Calculated properties

Q: What does GGA-PBEsol give for Ca$_\text{Lu}$ in LuO$_{2}$ (C2/m) (substituted fraction x = 1/8)?
A: The total spin magnetic moment of the cell is 0.939 μB and the highest spin magnetic moment among all atomic sites is 0.088 μB.

Task: estimate the r²SCAN result for Cl substituting for O (site 4 of 4) in SrTiP2O8 (C2/c) (Cl doping level: 3.12%).
Answer: total spin magnetic moment of the cell 1 μB and highest spin magnetic moment among all atomic sites 0.405 μB

Task: estimate the mTASK result for Co<sub>Mn</sub> in MnRb<sub>3</sub>H<sub>5</sub> (I4/mcm, tetragonal) (1 in 4) (remark: not the ground state).
Answer: total spin magnetic moment of the cell 18 μB and highest spin magnetic moment among all atomic sites 4.551 μB

Task: estimate the PBEsol+SOC result for Al$_\text{N}$ in copper(I) tetracyanoborate (P$\bar{4}$3m) (substituted fraction x = 1/16).
Answer: total spin magnetic moment of the cell 2 μB, highest spin magnetic moment among all atomic sites 0.753 μB and largest single-atom μ$_{orb}$ (magnitude) 0.002 μB

Q: What does mBEEF give for In$_\text{Nb}$ in palmierite-type Ba$_{3}$Nb$_{2}$O$_{8}$ (substituted fraction x = 1/4)?
A: The total spin magnetic moment of the cell is 2 μB and the highest spin magnetic moment among all atomic sites is 0.539 μB.

Q: What does AK13 give for Ti$_\text{Sc}$ in delafossite ScCuO$_{2}$ (R$\bar{3}$m) (substituted fraction x = 1/13)?
A: The total spin magnetic moment of the cell is 1 μB and the highest spin magnetic moment among all atomic sites is 0.914 μB.

Task: estimate the N12 result for neutral V$_\text{O}$ (10-fold site) in SrPuO$_{4}$ (R$\bar{3}$m) (calculated in a cell of 24 atoms).
Answer: total spin magnetic moment of the cell 9.999 μB and highest spin magnetic moment among all atomic sites 3.198 μB

Q: What does GGA-PBEsol give for Rh$_\text{Zn}$ in zincblende zinc(II) selenide (substituted fraction x = 1/16)?
A: The total spin magnetic moment of the cell is 3 μB and the highest spin magnetic moment among all atomic sites is 1.474 μB.